DFT results

compound, space group, case, functional, remark, substitution energy [eV]
tetragonal Mg₄P₂Se, "P4/mmm, No. 123", "point defect Sb(Se), 1 out of 4", DFT-PBE, doubtful: it includes the strain energy of another functional's geometry, 2.89